rev-vdW-DF2 gives LiAuCl2 (P42/mcm) a magnetization M of 0.00 μ_B/atom.
r2SCAN predicts that Pd2F5 (C2221) has a mass per unit volume of 5.57 g/cc, an E_compound − E_competing phases of 32 meV per atom and a cohesive energy Ec of 3.22 eV per atom.
r2SCAN predicts that Ba3Ti4F18 (P-1, No. 2) has a ΔEf of -3.84 eV per atom.
r2SCAN predicts that Rb2ZrF6 (P-3m1, No. 164) has a mass per unit volume of 4.03 g/cc, an E_compound − E_competing phases of -12 meV per atom and a cohesive energy Ec of 5.06 eV per atom.